Calculations on Sb-site Ir (Ir<sub>Sb</sub>) in rhombohedral Sb<sub>2</sub>Te<sub>3</sub> with DD-RSH-CAM yield a nearest-neighbour Ir–Te distance, charge state 0 of 2.67 Å and an iridium displacement from the lattice site in the 0 charge state of 0.32 Å.